DFT results

* SrCrO4 (Cmcm): r²SCAN with spin–orbit coupling spin-splitting energy ΔE (VB) 0.00 meV, spin-splitting coefficient α_VB 0.00 eV Å, magnitude of the conduction-band spin splitting 0.00 meV, k-linear conduction-band spin-splitting coefficient 0.00 eV Å